Calculated properties

TaZr3C in Pm-3m, #221 by DFT-r2SCAN => cell volume per atom 18.9 Å³ per atom
ordered In0.5Ga0.5P0.75As0.25 in P-4m2, #115 by DFT (LDA) => cell volume per atom 22.6 Å³ per atom
CsClF6 in R-3, #148, (0001) in-plane biaxial strain of +0.8% by DFT (LDA) => cell volume per atom 15.6 Å³ per atom
NbW3 in P42/mmc by HSEsol+SOC => cell volume per atom 16.2 Å³ per atom